First-principles data

[harmonic transition-state theory on optB88-vdW//rev-vdW-DF2] dissociation of adsorbed SiF3CH3 into adsorbed SiF2CH3 and F on W(110) (remark: the same calculation in rev-vdW-DF2 missed its lab check on barriers; DFT didn't follow the whole path): log10 of the forward rate constant in s⁻¹ (200 °C) = 7.9, log10 of the forward rate constant in s⁻¹ (300 °C) = 8.6, log10 of the forward rate constant in s⁻¹ (400 °C) = 9.0, log10 of the backward rate constant in s⁻¹ (300 °C, per site at unit coverages) = 4.5, log10 of the reaction probability per collision from the gas (300 °C) = -3.7
[harmonic transition-state theory on r2SCAN+rVV10//rev-vdW-DF2] elementary step *ZnF + *H → *Zn + *HF over Mo(110) (remark: the same calculation in rev-vdW-DF2 missed its lab check on barriers; probably too high; only an estimate, as no saddle converged): log10 of the forward rate constant in s⁻¹ (200 °C, per site at unit coverages) = -4.3, log10 of the forward rate constant in s⁻¹ (300 °C, per site at unit coverages) = -0.8, log10 of the forward rate constant in s⁻¹ (400 °C, per site at unit coverages) = 1.7, log10 of the backward rate constant in s⁻¹ (300 °C, per site at unit coverages) = 11.7